Simulation summary

1. Sc6CoCu [I4/mmm]: r2SCAN mean Sc Bader volume 18.7 Å3, mean Co Bader volume 27.6 Å3, mean Cu Bader volume 25.8 Å3
2. MgNiPt6 [P4/mmm]: r2SCAN mean Mg Bader volume 4.9 Å3, mean Ni Bader volume 9.9 Å3, mean Pt Bader volume 17.2 Å3
3. monoclinic Ba₈RhPt₂In [P2/m, no. 10]: r2SCAN mean Ba Bader volume 41.8 Å3, mean Rh Bader volume 46.5 Å3, mean Pt Bader volume 50.2 Å3, mean In Bader volume 76.5 Å3
4. Rb2PtC2 [P-3m1]: r2SCAN mean Rb Bader volume 29.8 Å3, mean Pt Bader volume 36.6 Å3, mean C Bader volume 16.7 Å3
5. orthorhombic CsVOF₃ [Pbam, no. 55]: r2SCAN+U mean Cs Bader volume 34.2 Å3, mean V Bader volume 7.2 Å3, mean O Bader volume 18.1 Å3, mean F Bader volume 14.3 Å3
6. orthorhombic Ca₃AgO₄ [Cmmm, no. 65]: r2SCAN mean Ag Bader volume 16.4 Å3, mean Ca Bader volume 11.4 Å3, mean O Bader volume 14.4 Å3
7. tetragonal Mg₂PtIn₈ [P4/mmm, no. 123]: r2SCAN mean Mg Bader volume 8.5 Å3, mean Pt Bader volume 25.2 Å3, mean In Bader volume 27.1 Å3
8. monoclinic MgSeO₃·2H₂O [P2₁/c, no. 14]: r2SCAN mean Mg Bader volume 4.7 Å3, mean H Bader volume 1.8 Å3, mean Se Bader volume 15.1 Å3, mean O Bader volume 15.9 Å3
9. tetragonal Fe₂Pt₉In [P4/mmm, no. 123]: r2SCAN mean Fe Bader volume 9.5 Å3, mean Pt Bader volume 16.7 Å3, mean In Bader volume 12.8 Å3
10. tetragonal YCoCuGe₂ [I4̄m2, no. 119]: r2SCAN mean Y Bader volume 15.4 Å3, mean Co Bader volume 14.1 Å3, mean Cu Bader volume 13.9 Å3, mean Ge Bader volume 19.2 Å3
11. CsYP2Se4S3 [C2]: r2SCAN+rVV10 mean Cs Bader volume 39.1 Å3, mean Y Bader volume 15.2 Å3, mean P Bader volume 12.8 Å3, mean Se Bader volume 35.8 Å3, mean S Bader volume 30.8 Å3
12. triclinic C₁₂H₈FN₃ [P1̄, no. 2]: r2SCAN+rVV10 mean C Bader volume 9.8 Å3, mean H Bader volume 6.2 Å3, mean N Bader volume 13.2 Å3, mean F Bader volume 16.9 Å3
13. rhombohedral Tl₂Ti(IO₃)₆ [R3̄, no. 148]: r2SCAN mean Tl Bader volume 28.1 Å3, mean Ti Bader volume 6.9 Å3, mean I Bader volume 16.5 Å3, mean O Bader volume 15.1 Å3
14. K2AgInCl6 [P21/c]: r2SCAN+rVV10 mean K Bader volume 20.9 Å3, mean Ag Bader volume 18.9 Å3, mean In Bader volume 13.6 Å3, mean Cl Bader volume 30.8 Å3
15. IrCu2Zn8 [Immm]: r2SCAN mean Ir Bader volume 20.1 Å3, mean Cu Bader volume 13.5 Å3, mean Zn Bader volume 12.9 Å3
16. tetragonal Nb₅VMo₄ [P4/mmm, no. 123]: r2SCAN mean Nb Bader volume 15.7 Å3, mean V Bader volume 13.9 Å3, mean Mo Bader volume 18.3 Å3